DFT results

We ran HISS on DB_Si (Ge2Si back-bond configuration) near the Si0.75Ge0.25(001)/SiO2/HfO2 interface (Si0.75Ge0.25 at the in-plane lattice constant of Si) (0.6 Å into the Si0.75Ge0.25 from interface 4, the lower (001) face of Si0.75Ge0.25 against SiO2, total charge 0, reaction: Si-F → bare Si + F in a nearby bond) (remark: one path at one site in one model; not checked against measurements) and found that its reaction energy ΔEr (EFS − EIS) is 2.02 eV.
We ran HISS on an N dangling bond (backed by two Si) near the interface of Si3N4 on the polar faces of Al0.25Ga0.75N (2.4 Å into the amorphous Si3N4 from interface 2, the N face, (000-1), of Al0.25Ga0.75N against Si3N4, total charge 0, reaction: N-H + H′2 → N-H′ + HH′) (remark: one path at one site in one model; an end point may not be fully relaxed; the path dips below its end; not checked against measurements) and found that its reaction energy ΔEr (EFS − EIS) is 0.00 eV.
When near-interface oxygen vacancy in a-HfO2/a-Al2O3 (0.9 Å into the amorphous Al2O3 from interface 1, total charge +2, reaction: H in the O vacancy + H on a nearby anion → the vacancy + H2) is calculated with HSE06 (remark: one path at one site in one model; the vacancy has moved by the end; the reactants have a lower arrangement; not checked against measurements), the reaction energy ΔEr (EFS − EIS) is -1.97 eV.
When an O vacancy (V_O) near the interface in La-doped HfO2 on SiO2 on Si(001) (1.8 Å into the amorphous HfO2 from interface 2, the first interface of SiO2 with HfO2, total charge 0, reaction: among the atoms of the O vacancy + H2, a step that breaks La-H, Hf-H and Hf-H and forms La-H, Hf-H and Hf-H) is calculated with RPBE (remark: one path at one site in one model; not checked against measurements), the reaction energy ΔEr (EFS − EIS) is 0.00 eV.
We ran HISS on a Ga dangling bond back-bonded to three N atoms near the interface of SiO2 on the polar faces of Al0.25Ga0.75N (0.6 Å into the Al0.25Ga0.75N from interface 1, the metal face, (0001), of Al0.25Ga0.75N against SiO2, total charge 0, reaction: among the atoms of Ga-H + H′2, a step that breaks Ga-H and H-H and forms Ga-O and H-H) (remark: one path at one site in one model; the H2 is bound to the site; the products have a lower arrangement; not checked against measurements) and found that its reaction energy ΔEr (EFS − EIS) is 0.61 eV.
We ran r2SCAN+rVV10 on regular Si–O bond near the interface between amorphous SiO2 and amorphous Al2O3 on top of it (0.4 Å into the amorphous Al2O3 from interface 1, total charge 0, reaction: among the atoms of Si-O + a free H atom, a step that breaks Al-O, Al-O and Al-O and forms Al-O and O-H) (remark: one path at one site in one model; not checked against measurements) and found that its reaction energy ΔEr (EFS − EIS) is 1.24 eV.
We ran HSE06 on V_O near the interface of SiO2 on Si0.5Ge0.5(001), Si0.5Ge0.5 lattice-matched in plane to Si (0.9 Å into the Si0.5Ge0.5 from interface 1, total charge 0, reaction: among the atoms of Si-Si + NH3, a step that breaks N-H and forms Si-H) (remark: one path at one site in one model; not checked against measurements) and found that its reaction energy ΔEr (EFS − EIS) is -0.38 eV.
We ran RPBE on a near-interface Al-O bond (regular, non-defective) in the Al2O3/InAs(001) stack with the In-terminated substrate (2.4 Å into the amorphous Al2O3 from interface 1, the upper cation-terminated (001) face of InAs against Al2O3, total charge 0, reaction: among the atoms of Al-O + H2, a step that breaks O-Al, O-Al, Al-O, Al-O, Al-O, Al-O and H-H and forms In-H, Al-O, Al-O, O-Al and O-H) (remark: one path at one site in one model; not checked against measurements) and found that its reaction energy ΔEr (EFS − EIS) is 0.10 eV.
We ran RPBE on an O vacancy near the Si(001)/SiO2 boundary (model no. 3) (0.9 Å into the Si from interface 1, total charge 0, reaction: among the atoms of Si-Si + NH3, a step that breaks N-H and forms Si-H) (remark: one path at one site in one model; not checked against measurements) and found that its reaction energy ΔEr (EFS − EIS) is -0.06 eV.
When an N dangling bond (backed by two Ga and one Al) near the interface of Al2O3 on Al0.25Ga0.75N(0001) (1.1 Å into the Al0.25Ga0.75N from interface 2, the N face, (000-1), of Al0.25Ga0.75N against Al2O3, total charge 0, reaction: N-H → bare N + H on a nearby anion) is calculated with RPBE (remark: one path at one site in one model; the end is hardly a minimum; not checked against measurements), the reaction energy ΔEr (EFS − EIS) is 2.06 eV.
When a normal Al–O bond near the Al2SiO5/GaN interface on the (0001) face (1.4 Å into the amorphous Al2SiO5 from interface 1, the Ga face, (0001), of GaN against Al2SiO5, total charge 0, reaction: among the atoms of Al-O + HF, a step that breaks O-H, O-Al, O-Al, Al-F, Al-O and Al-F and forms O-H, Al-O, Al-F and Al-O) is calculated with r2SCAN+rVV10 (remark: one path at one site in one model; an end point may not be fully relaxed; the path dips below its end; not checked against measurements), the reaction energy ΔEr (EFS − EIS) is 0.34 eV.
We ran HISS on a near-interface Hf-O bond (regular, non-defective) in the HfO2/InAs(001) stack with the In-terminated substrate (3.2 Å into the amorphous HfO2 from interface 1, the upper cation-terminated (001) face of InAs against HfO2, total charge 0, reaction: among the atoms of Hf-O + H2, a step that breaks In-O, In-O, O-Hf, O-Hf, Hf-O and H-H and forms In-O, In-H, O-Hf, O-H, O-Hf, Hf-O and Hf-O) (remark: one path at one site in one model; not checked against measurements) and found that its reaction energy ΔEr (EFS − EIS) is 0.41 eV.